{"compound": "C diffusion along the coincidence interface of Ru(0001) with Ta-terminated WC-type TaN(0001)", "system": "surface cell ratio 16:13, misorientation 13.9°, ε1 = 2.2% and ε2 = 2.2% in TaN", "method": "DFT (r2SCAN)", "remark": "this method missed its lab check; an idealized interface; metastable, as the host can rebuild around the defect", "energy of substitutional C above the most favourable C configuration there [eV]": 2.76}
{"compound": "interstitial O in amorphous In-Ga-Zn oxide (In:Ga:Zn = 2:1:1)", "system": "at a site where it rests at charge 0 as a peroxide ion, with O bonded to In at 2.25 Å, In at 2.34 Å, and O bonded to In at 2.23 Å, In at 2.29 Å, In at 2.30 Å", "method": "HISS", "remark": "a learned potential made the glass; not checked against measurements, and a related check on crystals missed; a single hole may be bound too weakly; one site in one model; includes a lasting rearrangement of the glass", "effective electron–electron correlation energy U [eV]": -1.17}
{"compound": "the reaction SiH3N(CH3)2* → N(CH3)2* + SiH3* on Si-terminated tetragonal MoSi2(112) precovered with 5.6 I per nm²", "system": "1.24 nm² cell", "method": "RPBE//rev-vdW-DF2", "remark": "the surface itself rearranges; the layer rearranges into a higher form than its reference, and a lower one may exist; the search may have missed a lower arrangement of the layer; the reactant is unbound in this method, so this means little", "activation barrier relative to the adsorbed reactant [eV]": 1.39}
{"compound": "hydroxylated rutile-SnO₂(110) carrying 4.7 terminal OH nm⁻² and 4.7 bridging OH nm⁻²", "system": "reaction O-H* + SnEt4 → O-SnEt3* + C2H6 (first ligand exchange), surface supercell of 1.29 nm²", "method": "r2SCAN+rVV10", "remark": "not checked against measurements; other bonds change too; sensitive to the slab's thickness", "reaction energy after desorption of the gaseous product, relative to the separated reactants [eV]": -1.27, "E_rxn with the gaseous product still adsorbed, relative to the separated reactants [eV]": -1.52, "energy cost of desorbing the gaseous product from the surface [eV]": 0.25}
{"compound": "protonolysis reaction Ti(NH₂)₂F₂(g) + NH₃(g) → Ti(NH₂)₃F(g) + HF(g)", "method": "ωB97X-D3(BJ)", "entropy of reaction at 298 K and 1 bar [J/(mol K)]": -12.1, "zero-point vibrational energy contribution to the heat of reaction [kJ mol⁻¹]": -5.3}
{"compound": "the reaction chd* → cyclo[CH2CHCHCHCHCH]* + H* on Ru(0001) precovered with 1.3 cod per nm²", "system": "1.59 nm² cell, chd: 1,3-cyclohexadiene, cod: 1,5-cyclooctadiene", "method": "harmonic transition-state theory on optB88-vdW//rev-vdW-DF2", "remark": "the same calculation in rev-vdW-DF2 missed its lab check on clean surfaces' barriers; an adsorbed state may be short-lived; may be too fast, as any rise to the separated fragments isn't counted", "decadic logarithm of the forward rate coefficient in s⁻¹ at 200 °C": 13.0, "decadic logarithm of the forward rate coefficient in s⁻¹ at 300 °C": 13.1, "decadic logarithm of the forward rate coefficient in s⁻¹ at 400 °C": 13.1}
{"compound": "hydroxylated monoclinic HfO₂(-111) with terminal and bridging OH densities of 2.3 and 2.3 nm⁻² respectively", "system": "band of the skeletal bend at C bonded to C and two O (mixed with the skeletal bend at C bonded to C and three F; one mode per cell) at the reacting site after the step OH* + CF3COOH → O2CCF3* + H2O, simulation cell of 1.3 nm²", "method": "r2SCAN+rVV10", "remark": "such values missed their lab check in r2SCAN+rVV10; the product may have lower forms", "harmonic frequency [cm⁻¹]": 800, "harmonic vibrational frequency upon H-to-D isotopic substitution [cm⁻¹]": 798}
{"compound": "LaF₃(0001)", "system": "ligand transfer F* + TiCl4 → Cl* + TiFCl3, which hands Cl to a top La atom (originally bonded to 9 F; already with 1 Cl in place of as many F), cell area 1.33 nm²", "method": "ωB97M-V//r2SCAN+rVV10", "remark": "not checked against measurements; other bonds change too", "E_ads before reaction (negative = bound) [eV]": -1.30, "ΔEr from isolated reactants to desorbed products [eV]": -0.41, "energy change from the separated reactants to the products as adsorbed, desorption not included [eV]": -1.70, "desorption energy of the gaseous reaction product [eV]": 1.29}
{"compound": "α-quartz SiO₂(0001) with 9.7 geminal silanols per nm² after addition of 4.2 HCl per nm²", "system": "recoil ejection of H2O from the surface, COM kick to H₂O along the outward normal, E_recoil = 7.016 eV, 1 O-Si bond to slab, group's O at depth 3.30 Å from topmost atom, A_cell = 1.44 nm², T = 0 K, one run", "method": "r2SCAN molecular dynamics", "remark": "may be off, as the trajectory didn't conserve energy well", "magnetic moment summed over the atomic spheres of the H₂O at 197.91 fs [Bohr magnetons]": 0.00, "magnetic moment summed over the atomic spheres of the H₂O at 220.92 fs [Bohr magnetons]": 0.00, "magnetic moment summed over the atomic spheres of the H₂O at 241.45 fs [Bohr magnetons]": 0.00}
{"compound": "TiSi₂O₆ (amorphous)", "system": "reaction Ti-O + NH3 → Ti-NH2 + H-O of one molecule with one Ti-O bond, averaged over 3 representative bonds", "method": "PBE0-D3(BJ) on r2SCAN+rVV10 geometries", "remark": "the same calculation in r2SCAN+rVV10 missed its lab check on reaction energies; a learned potential made the glass; the search is unsure in glasses with a metal; at some sites the attacked bond doesn't fully break", "ΔE_rxn (vs. free molecule + empty glass, negative = favourable) [eV]": 0.38}
{"compound": "Al-N bond breaking by H2O in the water-solvated AlF₂(H₂O)-NHAl(OH)₂(H₂O) cluster model of AlN", "system": "extra explicit H2O: 3, medium: pure water, reaction: hydrolysis", "method": "ωB97M-V/SMD//B3LYP-D4", "remark": "this method missed its lab check; the metal has fewer neighbors than in many solids, so may react far more easily than its film; the metal may hold too few waters; ωB97M-V's barriers on metals are below measured ones; forms with a further bridge, which can be much lower, were left out", "Gibbs free energy barrier at 25 °C (largest rise from the reactants or any preceding minimum) [kJ mol⁻¹]": 62.0, "log10 of the reaction rate per bond in 1/s from the Eyring equation for pure water at 25 °C": 1.9}
{"compound": "non-crystalline InGaZnO₄ formed by cooling at 270 kelvin per picosecond", "system": "O atom (bonded to 2 In, 1 Ga and 1 Zn; 2.78 Å from the defect) at an O vacancy with one H 3.5 Å away (charge -1; as H on metal; the missing O was bonded to 1 In and 3 Zn; the metals nearest to the vacant site are In at 1.6 Å, In at 1.8 Å, Zn at 2.0 Å, Zn at 3.6 Å and In at 3.9 Å)", "method": "HSE06 on r2SCAN geometries", "remark": "such values missed their lab check; a learned potential made the glass; metals trap two of the electrons, and in HSE06 such forms are almost never as stable as charge +1; includes a lasting rearrangement of the glass; the sign means little, as η is near 1", "nuclear quadrupole coupling constant C_Q of ¹⁷O [MHz]": -3.49}
{"compound": "Si2N2O", "space_group": "Cmc21", "system": "Co on Si's site, charge +1, spin 3, about C1 symmetry, nucleus: Si with 1 O at 1.61 Å and 3 N at 1.71 to 1.76 Å, 3.22 Å from the atom with the most spin, mean of 2 alike", "method": "DD-PBE0 on HSE06 geometries", "net unpaired spin inside the atomic Voronoi polyhedron [electrons]": 0.005}
{"compound": "Zn substituting for one Ti atom at a depth of 0.4 Å in Si/Ti-terminated TiSi(210)", "system": "in the b < c < a setting", "method": "BEEF-vdW on rescaled rev-vdW-DF2 geometries", "remark": "the same calculation in rev-vdW-DF2 missed its lab check on pure metals", "formation energy of substitutional Zn on the Ti site (referenced to the elemental solids) [eV]": 1.38, "segregation energy E_seg with respect to the same type of site at a depth of 5.1 Å (negative if this site is favoured) [eV]": -1.78}
{"compound": "a-In-Zn-O (cation ratio In:Zn = 1:2)", "system": "O atom (neighbours Zn at 1.98 Å (which has 4 O), Zn at 2.10 Å (4 O), In at 2.11 Å (5 O), In at 2.15 Å (5 O)), defect-free, melt-quenched sample 6, broadened by 1 eV, energy scale aligned to the experimental peak of ZnO", "method": "LAK with a full core hole on r2SCAN geometries", "remark": "not checked against measurements; a learned potential made the glass", "O K-edge absorption cross section at the 1st of 2 peaks [Mb]": 1.05, "maximum cross-section σ_max of O K-edge absorption peak 2 of 2 [Mb]": 0.70}
{"compound": "one Zr atom filling a single Ta vacancy 1.2 Å beneath the Si-terminated (10-12) facet of TaSi₂", "method": "rev-vdW-DF2", "vertical position of Zr above the clean surface's outermost atoms [angstrom]": -0.99, "deviation of the zirconium atom from the regular lattice position [angstrom]": 0.23, "shortest Zr–Si distance [angstrom]": 2.66, "shortest Zr–Ta distance [angstrom]": 3.23, "QTAIM charge of Zr [e]": 1.26, "maximal displacement magnitude among host atoms [angstrom]": 0.22}
{"compound": "reaction Ru(acac)2(CO)2* → Ru(acac)(CO)2* + acac* on Al-terminated RuAl(100) precovered with 11.2 H per nm²", "system": "1.61 nm² cell, acac: acetylacetonate", "method": "harmonic transition-state theory on RPBE//rev-vdW-DF2", "remark": "any barrier to entering the layer is left out; the saddle is mainly another motion than the bond's breaking; may be too fast, as any rise to the separated fragments isn't counted", "log10 of the reactive uptake coefficient at 300 °C, excluding site blocking by the layer": 0.0}
{"compound": "amorphous In-Zn oxide (In:Zn = 2:1)", "system": "In atom (bonded to 4 O at 2.05 to 2.12 Å), defect-free, quenched sample 8", "method": "r2SCAN with semicore states", "remark": "such values missed their lab check, which had only other elements; a learned potential made the glass", "¹¹⁵In quadrupole coupling C_Q (eQV_zz/h) [MHz]": 244}
{"compound": "gaseous NiCl2(py)", "system": "name: dichloro(pyridine)nickel", "method": "binary-encounter-Bethe (BEB) theory on G0W0 levels//ωB97X-D3(BJ)", "remark": "not checked against measurements", "σ_max (total electron-impact ionization) [Å²]": 22.2, "electron energy at the ionization cross section maximum [eV]": 80}
{"compound": "zinc-blende CdTe", "system": "scandium-on-cadmium substitution", "method": "DD-RSH-CAM", "remark": "a further charge may be stable; this method missed its lab check", "max. stable charge state q [e]": 1, "lowest charge state that is stable [e]": 0.00}
{"compound": "the reaction SiI3N(C(CH3)(NCH3))(CH3)* → Me-amd* + SiI3* on Co/Si-terminated CoSi2(110)", "system": "Me-amd: N,N'-dimethylacetamidinate", "method": "rev-vdW-DF2", "remark": "not checked against measurements; a lower, chelated state may have been missed", "energy of reaction with all species adsorbed separately [eV]": -2.09}
{"compound": "a Ga vacancy near the interface of SiO2 on the polar faces of Al0.25Ga0.75N", "system": "3.9 Å into the Al0.25Ga0.75N from interface 2, the N face, (000-1), of Al0.25Ga0.75N against SiO2, at a site bonded to 4 N", "method": "hybrid DFT (HSE06)", "remark": "one site in one model", "total spin magnetisation in charge state 0 [Bohr magnetons]": 3, "shortest distance between N atoms on opposite sides of the vacancy, charge state 0 [angstrom]": 3.27, "maximum Hirshfeld spin moment on a single atom (N), charge state 0 [Bohr magnetons]": 0.74}
{"compound": "Al₃Ru₂", "space_group": "#139", "system": "vacancy-mediated migration of gallium, Ru-site species + V_Ru pair, chemical-potential range cut off by elemental precipitation or spontaneous vacancies, stability against other compounds not imposed", "method": "optB86b-vdW on r2SCAN geometries", "remark": "the same calculation in r2SCAN missed its lab check; an upper bound; diffusion in real samples may be far faster", "activation energy of diffusion with equilibrium vacancies, Ru-rich [eV]": 5.15, "activation energy of diffusion with equilibrium vacancies, Al-rich [eV]": 3.48}
{"compound": "AlN(10-10) with 1 ML NH₂ atop surface Al and 1 ML H atop surface N (one per site)", "system": "band of the Si-N stretch of NH bonded to Al and Si (mixed with the skeletal bend at Si bonded to three C and N; one mode per cell) at the reacting site after the step N-H* + SiMe3(NMe2) → N-SiMe3* + HNMe2, simulation cell of 0.9 nm²", "method": "r2SCAN+rVV10", "remark": "the product may have lower forms", "average interatomic distance in the bonds that stretch [angstrom]": 1.734, "bond-parallel Cartesian force constant k∥ between the two bonded atoms [eV/Å²]": 19.0, "weight of the assigned motion in the band [%]": 44}
{"compound": "(10-10) surface of GaN with one NH₂ group bound to each outermost gallium atom and one hydrogen atom to each outermost nitrogen atom", "system": "surface N atom (bonded to 3 H and Ga; donating an H bond to F, donating an H bond to N; 0.1 Å above the adsorbate-free surface's top heavy atom) beside reacted HF (split into F (with no bond to the surface) and H (on N)), θ = 1.01 nm⁻²", "method": "PBEsol ΔSCF on r2SCAN+rVV10 geometries", "remark": "its lab check passed, but had no case like this; other products may be lower", "binding energy Eb of the nitrogen 1s level with respect to the vacuum level of the surface without adsorbates (calibrated to one measured line) [eV]": 403.77, "nitrogen 1s core-electron binding energy shift (ΔCEBE) from the same level in the substrate [eV]": 2.54}
{"compound": "layered hexagonal (held flat) AlN with Si on 6.25% of the cation sites and compensating vacancies on 2.08% of the cation sites", "system": "clamped to the wurtzite phase's (0001) plane at -1% biaxial strain, one quasi-random Al44Si3N48 cell", "method": "r2SCAN+rVV10", "ECN of Al": 3.4, "average bond length of Al [angstrom]": 1.800, "ECN of Si": 3.6, "average bond length of Si [angstrom]": 1.699, "ECN of N": 3.3, "average bond length of N [angstrom]": 1.792}
{"compound": "combined attack of HF and H₃O⁺ on Si(OH)F₂-OH with Si–O bond breaking in aqueous medium", "system": "associative mechanism, 3 additional explicit waters, preformed etchant complex at 1 mol/L", "method": "DLPNO-CCSD(T)/CBS//B3LYP-D4 plus ωB97M-V/SMD solvation", "remark": "this method missed its lab check", "ΔG_TS1 referenced to the separate reactants (Si–F bond making and H transfer, T = 25 °C) [kJ mol⁻¹]": 51.1, "Gibbs energy change from the separated reactants to the first intermediate (adduct) at 25 °C [kJ mol⁻¹]": 23.4, "Gibbs free energy change from the separated reactants to the second intermediate, an adduct, at 25 °C [kJ mol⁻¹]": 5.5}
{"compound": "Al(111) (clean surface)", "system": "surface Al atom (bonded to 9 Al, and to Al of the adsorbate; level with the adsorbate-free surface's top heavy atom; one of 3 alike) beside the adsorbed product of the step AlMe2* → AlMe* + Me* (earlier: AlMe3 monomer dissociates at its bond to Me), θ = 0.91 nm⁻²", "method": "RPBE ΔSCF on r2SCAN+rVV10 geometries", "remark": "its lab check passed, but had no case like this; the product may have lower forms", "EB(Al 2p3/2) (EF = 0, calibrated to one experimental line) [eV]": 72.48, "aluminum 2p3/2 core-electron binding energy shift (ΔCEBE) from the same level in the substrate [eV]": -0.17}
{"compound": "ZnO(0001) (wurtzite, hydroxylated, 5.6 bridging OH/nm²)", "system": "surface O atom (bonded to H and Zn, and to In of the adsorbate; 0.6 Å above the adsorbate-free surface's top heavy atom) beside the adsorbed product of the step O-H* + InCp → O-In* + CpH, θ = 0.92 nm⁻²", "method": "r2SCAN+rVV10", "remark": "the slab has an unscreened polarization field; the product may have lower forms", "r(O-H) [angstrom]": 0.96, "r(O-Zn) [angstrom]": 1.98, "substrate–adsorbate bond distance d(O–In) [angstrom]": 2.26}
{"compound": "AlNi", "space_group": "#221", "system": "vacancy-mediated migration of beryllium, on the Al sublattice, in a pair with one Al vacancy", "method": "optB86b-vdW on r2SCAN geometries", "remark": "the same calculation in r2SCAN missed its lab check; an upper bound", "Q at fixed vacancy concentration [eV]": 1.84}
{"compound": "GaAs (F-43m) with Hg on 3.12% of the Ga sites (6.9×10²⁰ cm⁻³)", "system": "periodic array of neutral dopants, at the undoped r2SCAN lattice, no spin-orbit coupling", "method": "TASK on r2SCAN geometries", "remark": "not checked against measurements", "EV − EF (undoped host with the same number of holes in jellium) [eV]": 0.235}
{"compound": "H-terminated Si₀.₅Ge₀.₅(100)-(2×1) (one H per dimer atom)", "system": "band of the Hf-N stretch of N bonded to two C and Hf (mixed with the rock of CH3 bonded to C; 2 modes per cell) at the reacting site after the step Si-H* + Hf(NEtMe)4 → Si-Hf(NEtMe)3* + HNEtMe, simulation cell of 1.2 nm²", "method": "r2SCAN+rVV10", "remark": "not checked against measurements; one random arrangement of the alloy; the product may have lower forms", "IR band intensity per simulation cell (electric field along the surface normal) [km/mol]": 1.1}